Nb grain-boundary diffusion in fcc Rh along the Σ5 (310)[001] symmetric tilt boundary by DFT (PBEsol) (remark: the same calculation in r2SCAN missed its lab check) -> relative energy of substitutional Nb, referenced to the most stable Nb state there 0.00 eV, energy of the Nb_Rh–v_Rh pair above the most favourable Nb configuration there 1.41 eV, relative energy of the Nb interstitial or interstitialcy, referenced to the most stable Nb state there 0.95 eV